Within r2SCAN with a full core hole, an O atom (neighbours Ga at 1.87 Å (which has 5 O), In at 1.99 Å (5 O), In at 2.17 Å (6 O); 2.56 Å from the defect) at an O vacancy (charge +2; the missing O was bonded to 2 In and 2 Ga; nearest metals In at 2.2 Å, Ga at 2.3 Å, Ga at 2.4 Å, In at 2.7 Å and Ga at 3.3 Å) in amorphous InGaZnO4 (1 eV broadening, energy scale calibrated to ZnO's measured peak) (remark: such values missed their lab check; a learned potential made the glass) is found to have an oxygen K-edge photoabsorption onset (defined by σ reaching 0.25 Mb) of 530.88 eV, a center of mass of the O K-edge XAS spectrum between 528 and 548 eV of 538.56 eV, an E_peak (O K-edge XAS, peak 1 of 3) of 534.5 eV, an O K-edge XAS peak position (peak 2 of 3) of 537.6 eV and a hν at O K-edge XAS peak 3 of 3 of 540.4 eV.